compound, system, functional, remark, result
H-occupied O vacancy in amorphous In-Ga oxide with In:Ga = 3:1, "mean over sites, Fermi level at the conduction band minimum, against ½O2 and ½H2", DD-PBE0, "a learned potential made the glass; not checked against measurements; some of its traps are shallow in r2SCAN, and may ionise in a larger cell", formation energy (charge -1) 4.63 eV
CH3C(N)CHO_ads on copper (111), -, r²SCAN+rVV10//rev-vdW-DF2, the same calculation in rev-vdW-DF2 missed its lab check, "formation energy (against CH4(g), NH3(g), H2O(g) and H2(g)) 4.43 eV"
CH2OH(ads) on IrAl(110) with Al/Ir termination, -, RPBE//rev-vdW-DF2, the same calculation in rev-vdW-DF2 missed its lab check, "formation energy (against CH4(g), H2O(g) and H2(g)) 1.47 eV"
Rh(CH2CHCH2)(ads) on RhAl(110) with Al/Rh termination, -, r²SCAN+rVV10//rev-vdW-DF2, the same calculation in rev-vdW-DF2 missed its lab check, "formation energy (against Rh(s), CH4(g) and H2(g)) 3.15 eV"
amorphous gallium zinc oxide (Ga:Zn = 1:5 in atomic ratio) with interstitial oxygen, "at a site where it rests at charge 0 as a peroxide ion, with O bonded to Zn at 2.03 Å, Zn at 2.04 Å, and O bonded to Zn at 1.90 Å, Zn at 2.16 Å, Fermi level at the conduction band minimum, against ½O2", DD-PBE0, "a learned potential made the glass; not checked against measurements, and a related check on crystals missed; one site in one model", formation energy (charge 0) 0.89 eV; formation energy (charge -2) -2.76 eV
BHN(C(CH3)(NCH3))(CH3) on Ru(10-15), -, r²SCAN+rVV10//rev-vdW-DF2, the same calculation in rev-vdW-DF2 missed its lab check; a bond is so stretched that an adsorbate may be little more than its pieces, "formation energy (against BH3(g), NH3(g), CH4(g) and H2(g)) 0.05 eV"
Mo(C2H5)Cp2Cl adsorbed on Mo(110), -, optB88-vdW//rev-vdW-DF2, "the same calculation in rev-vdW-DF2 missed its lab check; some starts fell apart, so it may be short-lived", "formation energy (against Mo(s), CH4(g), HCl(g) and H2(g)) 7.60 eV"
surface-bound CHCHCHCHCHC on silicon-terminated tetragonal MoSi2(112), -, RPBE//rev-vdW-DF2, the same calculation in rev-vdW-DF2 missed its lab check, formation energy (against CH4(g) and H2(g)) 8.11 eV